* triclinic Zn2Fe(PO4)2 (P-1, triclinic): r²SCAN+U and HSE06 frequency of the strongest IR mode 973 cm-1, integrated intensity of the strongest infrared absorption band 1760 km/mol, ΣI_IR 8243 km/mol, maximum polar LO phonon wavenumber 1294 cm-1
* rhombohedral LiAsF6 (R-3, rhombohedral), p-type carriers: r²SCAN+SOC (remark: The holes are so heavy that they may hop rather than move in bands, which the calculation assumes) max. power factor/τ (T = 300 K) 9.1 ×10¹⁰ W/(m K² s), max. power factor/τ (T = 600 K) 7.3 ×10¹⁰ W/(m K² s), max. power factor/τ (T = 900 K) 6.4 ×10¹⁰ W/(m K² s)
* tetragonal Sr5Mn5O13 (P4/m, tetragonal): r²SCAN+U linear strain along a (%) per 1% increase in volume 0.38, relative change in cell parameter c (%) for a relative volume change of 1% 0.24
* tetragonal Cu2CdSiS4 (I-42m, tetragonal): r²SCAN (remark: signs depend on the cell's orientation) d14 -7.7 pC/N, d36 -4.2 pC/N
* orthorhombic SrZn2O3 (Immm, orthorhombic): r²SCAN total (electronic + ionic) dielectric constant 21.4
* monoclinic BaZnAlF7 (P2_1/c, monoclinic): r²SCAN (remark: without LO-TO splitting) highest Γ-point phonon frequency 649 cm-1
* SrTe2 (I4/mcm): r²SCAN+rVV10 energy above the convex hull 13 meV atom⁻¹, atomization energy per atom 3.66 eV atom⁻¹, calculated density 5.51 g/cm^3, formation enthalpy with spin-orbit coupling -1.340 eV atom⁻¹
* tetragonal Tl2HgSnTe4 (I-42m, tetragonal): r²SCAN+rVV10 and r²SCAN C11 39.6 GPa, C12 19.5 GPa, C13 17.4 GPa, C33 56.7 GPa, C44 15.8 GPa, C66 15.7 GPa
* trigonal SrBi2O6 (P-31m, trigonal), O 1s core level: HSE binding energy with respect to the top of the valence band 526.02 eV
* hexagonal AlSe (P6_3mc, hexagonal): r²SCAN and r²SCAN+rVV10 total (electronic + ionic) dielectric constant 7.7
* rhombohedral SmSI (R-3m, rhombohedral): r²SCAN+rVV10 and r²SCAN hole Fröhlich coupling constant 2.04, hole polaron binding energy 51 meV, m* (hole polaron) 1.2 mₑ, average longitudinal optical (LO) phonon energy 24 meV
* Ba2Zn2As2O (P63/mmc): r²SCAN total (electronic + ionic) dielectric constant 19.4
* monoclinic ZrF4 (P2_1/c, monoclinic), electrons as charge carriers: r²SCAN+SOC 900 K Seebeck coefficient when doped to 1e+18 carriers per cubic centimeter -770 μV/K, 900 K Seebeck coefficient when doped to 1e+19 carriers per cubic centimeter -571 μV/K, 900 K Seebeck coefficient when doped to 1e+20 carriers per cubic centimeter -373 μV/K, 900 K Seebeck coefficient when doped to 1e+21 carriers per cubic centimeter -180 μV/K
* FeGa2S4 (I-4): HSE electronic contribution to the dielectric constant 5.57, optical refractive index 2.36, birefringence Δn 0.057, sub-gap reflectivity R 0.164, electronic part of the polarisability (α_el) 21.4 Å³ per formula unit
* rhombohedral MoO3 (R3c, rhombohedral): r²SCAN electronic contribution to the dielectric constant 5.23, lattice contribution to the static dielectric constant 14.7, optical refractive index 2.29, birefringence Δn 0.235, sub-gap reflectivity R 0.153, electronic part of the polarisability (α_el) 7.52 Å³ per formula unit; vs experimental value: MoO3 (Pnma): electronic permittivity = 5.7, refractive index = 2.3
* hexagonal LaAuSn (P6_3mc, hexagonal): r²SCAN La root mean square displacement (1D RMSD) at 0 K 0.038 angstrom, Au root mean square displacement (1D RMSD) at 0 K 0.042 angstrom, Sn root mean square displacement (1D RMSD) at 0 K 0.038 angstrom